Computed values

With r2SCAN meta-GGA, we obtain for B2 cobalt monoaluminide (-0.8% biaxial strain parallel to (001)) a volume of 11 Å³/atom.
Calculations on Hg2SeS (space group P-4m2) with Stillinger-Weber (force field) yield a volume of 27 Å³/atom.